Calculated properties

* Ge, bismuth-tin pair (Bi_{Ge}–Sn_{Ge}), at the measured lattice, charge +1, atom: Sn with 3 Ge at 2.57 Å and 1 Bi at 2.81 Å, part of the defect: PBEsol ΔSCF on r²SCAN geometries (remark: such values missed their lab check, which had only other elements; one k-point can split like atoms by about 0.3 eV) ΔEB(Sn 3d) relative to Sn_Ge (q = 0) 0.33 eV
* monoclinic HfO2, barium-tin pair (Ba_{Hf}–Sn_{Hf}), charge -2, atom: Sn with 6 O at 1.95 to 2.17 Å, part of the defect: r²SCAN ΔSCF (remark: such values missed their lab check, which had only other elements) ΔEB(Sn 3d) relative to Sn_Hf (q = 0) -0.50 eV, initial-state contribution to the Sn 3d core-level shift relative to substitutional Sn on the Hf site in charge state 0 -0.54 eV, final-state component of the Sn 3d CLS (vs. Sn_Hf with q = 0) 0.04 eV